Computed values

compound  symmetry  case  method  remark  result
Hf-Ru-Au compound Hf2RuAu6  C2/m  (100) facet, film thickness 12.0 Å  optB88-vdW  -  density of states N(E) averaged over approximately E_F ± 0.2 eV 0.452 states/eV per atom
Ca-Ir-Sn compound CaIrSn  P-62m  (10-10) facet, film thickness 12.4 Å  MS0  doubtful  density of states N(E) averaged over approximately E_F ± 0.2 eV 0.472 states/eV per atom
barium scandium arsenide BaSc2As2  I4/mmm  -  SCAN+rVV10  -  density of states N(E) averaged over approximately E_F ± 0.2 eV 0.943 states/eV per atom
Fe-Ga compound Fe3Ga2  R-3m  -  vdW-DF-cx  -  density of states N(E) averaged over approximately E_F ± 0.2 eV 0.625 states/eV per atom; degree of spin polarisation around E_F -33.92 %; largest on-site spin moment 2.201 μ_B
Mg-Au-Ag-Al compound MgAu2AgAl2  P-3m1  -  GGA-PBEsol  -  density of states N(E) averaged over approximately E_F ± 0.2 eV 0.254 states/eV per atom
Sc-Rh-Al-Sn compound Sc3RhAl3Sn2  P-62m  -  optB86b-vdW  doubtful  density of states N(E) averaged over approximately E_F ± 0.2 eV 0.314 states/eV per atom
Ag4Al5  P-1  -  MS-B86bl  -  density of states N(E) averaged over approximately E_F ± 0.2 eV 0.289 states/eV per atom
Sr-Au-Zn-In compound SrAu4ZnIn  I-4m2  -  GGA-PBEsol  -  density of states N(E) averaged over approximately E_F ± 0.2 eV 0.374 states/eV per atom
vanadium gallium carbide V2GaC  R3m  (11-20) facet, film thickness 4.3 Å  GGA-PBEsol  -  density of states N(E) averaged over approximately E_F ± 0.2 eV 0.409 states/eV per atom
Ti4AuIn3  P4/mmm  -  GGA-PBEsol  -  density of states N(E) averaged over approximately E_F ± 0.2 eV 0.874 states/eV per atom
Sc4SiPS2  I-4m2  -  HISS  -  density of states N(E) averaged over approximately E_F ± 0.2 eV 0.186 states/eV per atom
Sr-Ta-Ir compound SrTaIr  P4/nmm  (100) facet, film thickness 9.0 Å  MVS  -  density of states N(E) averaged over approximately E_F ± 0.2 eV 1.152 states/eV per atom
Ag-Zn-Ga compound Ag7Zn2Ga2  Imm2  (010) facet, film thickness 17.6 Å  HSE06  -  density of states N(E) averaged over approximately E_F ± 0.2 eV 0.243 states/eV per atom
Fe-Pt-Ni compound FePt2Ni  I-4m2  (100) facet, film thickness 5.6 Å  LDA  -  density of states N(E) averaged over approximately E_F ± 0.2 eV 1.367 states/eV per atom; largest on-site spin moment 3.066 μ_B
Ca-Y-Ag compound CaY2Ag6  P6/mmm  (10-10) facet, film thickness 21.0 Å  optPBE-vdW  -  density of states N(E) averaged over approximately E_F ± 0.2 eV 0.692 states/eV per atom
Mg-Zn compound Mg5Zn  P-6m2  -  LDA  -  density of states N(E) averaged over approximately E_F ± 0.2 eV 0.396 states/eV per atom
orthorhombic SrIrO3(100) surface  -  film thickness 11.2 Å  GGA-PBEsol  doubtful: the cells may differ in a second way, such as a distortion that only some of them made, so their differences needn't come from the stated change  density of states N(E) averaged over approximately E_F ± 0.2 eV 0.773 states/eV per atom
Mn-Co-Ni compound Mn2CoNi  I-4m2  (100) facet, film thickness 7.0 Å  HSE06  -  density of states N(E) averaged over approximately E_F ± 0.2 eV 0.251 states/eV per atom; degree of spin polarisation around E_F -10.86 %; largest on-site spin moment 4.117 μ_B
BaRh2Ge2  I4/mmm  (101) surface, 3.9 Å film  HISS  doubtful  density of states N(E) averaged over approximately E_F ± 0.2 eV 0.535 states/eV per atom
manganese germanide Mn3Ge  P63/mmc  (10-11) facet, film thickness 9.0 Å  HSE06  -  density of states N(E) averaged over approximately E_F ± 0.2 eV 0.386 states/eV per atom; degree of spin polarisation around E_F -16.61 %; largest on-site spin moment 3.838 μ_B
Hf2CSe  R3m  (11-20) surface, 6.8 Å film  HSE06  -  density of states N(E) averaged over approximately E_F ± 0.2 eV 0.316 states/eV per atom
Sc-Zr-In compound ScZrIn  P63/mmc  -  vdW-DF2  doubtful: the cells may differ in a second way, such as a distortion that only some of them made, so their differences needn't come from the stated change  density of states N(E) averaged over approximately E_F ± 0.2 eV 1.451 states/eV per atom
Y2ZnIn  -  (110) film, about 8 Å thick, with Cd for the outermost In  vdW-DF3-opt2  doubtful  density of states N(E) averaged over approximately E_F ± 0.2 eV 1.001 states/eV per atom
MgAu2ZnAl  P3m1  -  MVS  -  density of states N(E) averaged over approximately E_F ± 0.2 eV 0.248 states/eV per atom
Mg-Ag-Zn compound MgAgZn2  I-4m2  -  MGGAC  -  density of states N(E) averaged over approximately E_F ± 0.2 eV 0.231 states/eV per atom; average Fermi velocity 11.34 10⁵ m/s
Sc-Ru-In compound Sc5Ru4In  P4/mmm  (101) facet, film thickness 6.3 Å  HSE06  doubtful  density of states N(E) averaged over approximately E_F ± 0.2 eV 0.445 states/eV per atom
lanthanum titanium aluminum germanide LaTiAlGe2  I-4m2  (100) facet, film thickness 8.1 Å  LDA  -  density of states N(E) averaged over approximately E_F ± 0.2 eV 0.854 states/eV per atom
MgYPd4Sn2  R-3m  (10-10) surface, 5.3 Å film  r2SCAN+SOC  -  density of states N(E) averaged over approximately E_F ± 0.2 eV 0.456 states/eV per atom
Zr6CN2(10-10) surface  P-31m  film thickness 14.7 Å  r2SCAN+SOC  -  density of states N(E) averaged over approximately E_F ± 0.2 eV 0.870 states/eV per atom
copper aluminum silicide Cu5Al2Si  I4/mmm  (100) facet, film thickness 9.4 Å  HSE06  doubtful  density of states N(E) averaged over approximately E_F ± 0.2 eV 0.289 states/eV per atom
Hf3Rh2PdAl3  P-62m  (10-10) surface, 12.3 Å film  r²SCAN  -  density of states N(E) averaged over approximately E_F ± 0.2 eV 0.651 states/eV per atom
scandium cobalt carbide ScCoC2  -  (100)-oriented slab, approximately 12 Å thick, with Ir on the outermost Co sites  rev-vdW-DF2  -  density of states N(E) averaged over approximately E_F ± 0.2 eV 0.297 states/eV per atom